Within vdW-DF-cx, Ba2CaSb2 (P-3m1) is found to have an elastic stiffness c13 of 19.37 GPa, an elastic stiffness c33 of 49.19 GPa, an elastic stiffness c44 of 14.68 GPa, a ν (Hill average) of 0.384, a longitudinal wave speed cL in a polycrystal of 2.924 km/s and a transverse elastic wave velocity in the polycrystal of 1.269 km/s.